Calculated properties

Calculations on a slab cut parallel to the (11-20) plane of Mn2FeCo intermetallic (≈7 Å thick, Mn → Ni substitution at the outermost Mn sites) with LDA (remark: doubtful) yield an E_vac − EF of 4.21 eV.
With SCAN+rVV10, we obtain for the (100) facet of MnFe3Co intermetallic (No. 44) (6.0 Å thick film) (remark: doubtful) an E_vac − EF of 4.13 eV.
With TASK, we obtain for B4 ZnO a reflectance at 589 nm of 10.87 %, an index of refraction n for 589 nm light of 1.984, an extinction coefficient at 589 nm of 0.011, an index of refraction n for 193 nm light of 1.871 and an extinction coefficient at 193 nm of 0.284. In the lab, ZnO (P63mc) shows a refractive index of 2.01 (average index).
Calculations on the neutral S vacancy in ordered HgS0.5Se0.25Te0.25 (No. 121) (pure-element reservoirs, 32-atom supercell) with r²SCAN (remark: doubtful: it includes the strain energy of another functional's geometry) yield a formation enthalpy of 1.02 eV.
Calculations on the (110) facet of BaSr2Ca3 intermetallic (No. 123) (13.0 Å thick film) with GGA-PBEsol (remark: doubtful: the cells may differ in a second way, such as a distortion that only some of them made, so their differences needn't come from the stated change) yield an E_vac − EF of 2.60 eV.
With r²SCAN, we obtain for Hf3Rh4Pt intermetallic (No. 123) a V/N of 16.3 Å³/atom.
Calculations on a Nb atom occupying a W lattice site in K2WCl4Br2 (No. 87) (1 out of 4) with SG4 (remark: doubtful: the cells may be in different spin or electronic states, so their differences needn't come from the stated change) yield an electronic density of states near the Fermi level (within about 0.4 eV) of 0.795 states/eV per atom.
With GGA-PBEsol, we obtain for ordered ScTe0.75Se0.25 (No. 12) a V/N of 23.3 Å³/atom.
Calculations on a Bi atom occupying an As lattice site (site 1 of 2) in Y8SiAs4S3 (No. 166) (1 out of 8) with HSE06 yield an electronic density of states near the Fermi level (within about 0.4 eV) of 0.204 states/eV per atom.
Calculations on Cs3Rb2AuSb2 (cesium rubidium gold antimonide) (No. 166) with r²SCAN yield a B0 of 16 GPa.
Calculations on ordered Hf0.5Ti0.5N (No. 166) with OFR2 yield an electronic density of states near the Fermi level (within about 0.4 eV) of 0.401 states/eV per atom.
Calculations on MgGa2Se2Te2 (P1) with r²SCAN yield a B0 of 33 GPa.
Calculations on InAl3P3As (Pmm2) with r²SCAN yield an a-axis length of 3.978 Å, a cell length b of 3.979 Å and a lattice parameter c of 11.28 Å.
With GGA-PBEsol, we obtain for RuNi5 intermetallic (No. 59) a computed energy band gap of 0.00 eV.
Calculations on a neutral Cu interstitial in InGa4AsSb4 (Cm) (30-atom cell) with LDA yield a computed energy of the lowest unoccupied state relative to the highest occupied state of 0.000 eV.
Calculations on a Ru atom occupying a Ge lattice site in GeS2 (No. 122) (1 out of 10) with GW (G0W0@r2SCAN) yield a computed largest energy gap near the Fermi level of 1.436 eV and a computed energy of the lowest unoccupied state relative to the highest occupied state of 1.436 eV. In experiments on undoped GeS2 (amorphous), the optical gap is 3.07 eV (298 K, Tauc gap).
With optPBE-vdW, we obtain for Ba2MgF6 (barium magnesium fluoride) (No. 139) an effective mass of electrons of 0.69 m_0.
Calculations on the neutral Se vacancy (site 2 of 2) in MoSeTe (No. 164) (pure-element reservoirs, 36-atom supercell) with PET-OMat-S (machine-learned potential) (remark: doubtful: it includes the strain energy of another functional's geometry) yield a formation enthalpy of 3.01 eV.
With r2SCAN+SOC, we obtain for Ti2GaC (titanium gallium carbide) (No. 160) (remark: doubtful: it includes the strain energy of another functional's geometry) an E_form of -0.85 eV/atom.
Calculations on the (11-20) surface of CdGaAsS (R3m) (16.2 Å film) with r²SCAN yield a computed energy band gap of 1.52 eV.
Calculations on a neutral Sb vacancy in CsK2Cu3Sb2 (R-3m) (32-atom cell) with LDA (remark: doubtful) yield a total spin moment ms of the cell of 0.000 Bohr magnetons and a highest spin magnetic moment among all atomic sites of 0.000 Bohr magnetons.
With r2SCAN+rVV10, we obtain for a freestanding sheet of Ni2BiS (nickel bismuth sulfide) (No. 51) (1-layer) an E_vac − EF of 4.28 eV.
With GGA-PBEsol, we obtain for a slab cut parallel to the (001) plane of Ca2In2Bi3 intermetallic (thickness ≈ 10 Å, indexed as {0001} in the underlying hexagonal cell) an E_vac − EF of 4.11 eV.
With r²SCAN, we obtain for Pb4SnSe2Te3 (Imm2) a V/N of 32.3 Å³/atom.